trigonal OsTlNaF6 [P312]; r2SCAN meta-GGA; in-plane (ab) electron effective mass 24 m_e; conduction-band effective mass along c 12 m_e
monoclinic Cu2CaCs2Cl6 [C2/m]; r2SCAN+rVV10; electron effective mass along b 0.42 m_e; effective mass mn* for electrons 6° away from the a axis 0.48 m_e; me* at 6° from the ab-plane normal 0.68 m_e
PmPuBr5 [P21/m]; r2SCAN+rVV10; electron effective mass along b 0.82 m_e; me* at 2° from the ab-plane normal 9.2 m_e; effective mass mn* for electrons 2° away from the a axis 31 m_e
TlSmGeS4 [P21/m]; r2SCAN+rVV10; electron effective mass along b 0.52 m_e; effective mass mn* for electrons 17° away from the a axis 0.55 m_e; me* at 17° from the ab-plane normal 1.6 m_e
orthorhombic GaLiNa2P2 [Ibam]; r2SCAN meta-GGA; electron effective mass along b 0.51 m_e; electron m* (∥ a) 0.54 m_e; conduction-band effective mass along c 2.0 m_e
trigonal PuMnPbO6 [P-31c]; r2SCAN meta-GGA; in-plane (ab) electron effective mass 20 m_e; conduction-band effective mass along c 15 m_e
monoclinic NH4NbO(C2O4)2·4H2O [P2_1/m]; r2SCAN+rVV10; me* (3° from [101]) 7.5 m_e; electron effective mass along b 14 m_e
tetragonal InZn2AgTe4 [I-42m]; r2SCAN+rVV10; in-plane (ab) electron effective mass 0.10 m_e; conduction-band effective mass along c 0.11 m_e
tetragonal Mg2AgCs2F7 [I4/mmm]; r2SCAN meta-GGA; in-plane (ab) electron effective mass 0.66 m_e; conduction-band effective mass along c 1.3 m_e
trigonal Np2H2TeS [P-3m1]; r2SCAN meta-GGA; in-plane (ab) electron effective mass 0.49 m_e; conduction-band effective mass along c 2.0 m_e
tetragonal AlPSe4 [P-42c]; r2SCAN+rVV10; in-plane (ab) electron effective mass 1.1 m_e; conduction-band effective mass along c 0.65 m_e
monoclinic Sn2RbCs2F7 [C2/m]; r2SCAN meta-GGA; me* (6° from [10−1]) 0.72 m_e; electron effective mass along b 0.83 m_e; mn* at 22° to the bc-plane normal 0.91 m_e
YCuGeSe3 [Cmcm]; r2SCAN meta-GGA; electron effective mass along b 0.26 m_e; electron m* (∥ a) 0.49 m_e; conduction-band effective mass along c 0.88 m_e
monoclinic GaCuLaSrO5 [Cc]; r2SCAN meta-GGA; conduction-band effective mass along c 0.83 m_e; electron effective mass along b 0.87 m_e
FrAgF3 [I4/mcm]; r2SCAN meta-GGA; in-plane (ab) electron effective mass 6.1 m_e; conduction-band effective mass along c 0.27 m_e
triclinic Tc2SeS3 [P-1]; r2SCAN+rVV10; me* (22° from [01−1]) 0.79 m_e; effective mass mn* for electrons 13° away from the a axis 1.8 m_e; me* at 21° from the ab-plane normal 5.5 m_e